Simulation summary

formula, case, functional, remark, stable charge with the Fermi level at the VBM of amorphous InGaZn4O7 [e], stable charge with the Fermi level at the CBM of amorphous InGaZn4O7 [e]
nitrogen substituting for oxygen near the interface of amorphous HfO2 on amorphous InGaZn4O7, 0.5 Å from interface 1 on the amorphous InGaZn4O7 side, TASK, one site in one model; shallow levels aren't counted; its depth differs with its charge, 2, -1